Computed values

Q: What does rev-vdW-DF2 give for the reaction Zr(cyclo[CCHCHCHCH])(N(CH3)2)3* → Zr(N(CH3)2)3* + cyclo[CCHCHCHCH]* on Al-terminated D023-ZrAl3(110) (remark: this method missed its lab check)?
A: The forward activation barrier from the adsorbed reactant is 0.70 eV.